Q: What does r2SCAN meta-GGA give for ErCoB (erbium cobalt boride) (space group P4/nmm, tetragonal)?
A: The volume per atom is 15 Å³ per atom.

Task: estimate the HSE06 hybrid DFT result for galena (PbS) (space group Fm-3m).
Answer: calculated Eg^dir 0.80 eV and calculated E_gap with SO coupling 0.30 eV
When PbS (Fm-3m) is measured, the smallest direct gap is 0.41 eV (rocksalt, 300 K) and the band gap is 0.41 eV (direct).

Task: estimate the r2SCAN meta-GGA result for the (10-11) surface of ThFeCo4 (space group P-6m2).
Answer: specific surface energy 2.0 J m-2

Q: What does r2SCAN+rVV10 give for Cs2Te2 (cesium telluride) (space group P6_3/mmc, hexagonal)?
A: The formation energy per atom is -1.1 eV per atom.

Task: estimate the r2SCAN meta-GGA result for orthorhombic dicalcium silicide (space group Pnma, orthorhombic).
Answer: volume per atom 28 Å³ per atom

Task: estimate the r2SCAN meta-GGA result for NaLuTi2O6 (sodium lutetium titanium oxide) (space group Pmn2_1, orthorhombic).
Answer: formation energy per atom -3.3 eV per atom

Task: estimate the r2SCAN meta-GGA result for Fe2Er2Ge2C (space group C2/m, monoclinic) (remark: 4f moments left out).
Answer: net magnetization 0.0 μB/atom

Q: What does r2SCAN meta-GGA give for ZrTi2Al (space group Amm2)?
A: The density is 4.88 g/cm^3, the formation energy with respect to competing phases is 49 meV atom⁻¹, the energy of cohesion is 4.91 eV per atom and the density of states at the Fermi level is 0.55 per eV per atom.